Crystal; Functional; Remark; Result; observed
Re3B on 6H-SiC(000-1); r2SCAN with HSE06 band edges; this method failed its lab check; "electron barrier 1.18 eV; hole barrier 1.73 eV"; -
film of Ru(0001) [P6_3/mmc] on RbCl(100) [Fm-3m]; r2SCAN+rVV10 with HSE06 band edges; this method failed a lab check: a barrier's change between two metals on one substrate; "electron barrier 2.07 eV; hole barrier 4.22 eV"; -
Ge(100) contacted by Ni; r2SCAN with HSE06 band edges; -; "electron barrier 0.58 eV; hole barrier 0.07 eV"; Ni on Ge: Schottky barrier for electrons = 0.49 eV (300 K, n-type, highest reported value)
Co(0001) coating on brookite-type TiO2(001); r2SCAN+rVV10 with HSE06 band edges; -; electron barrier 0.63 eV; -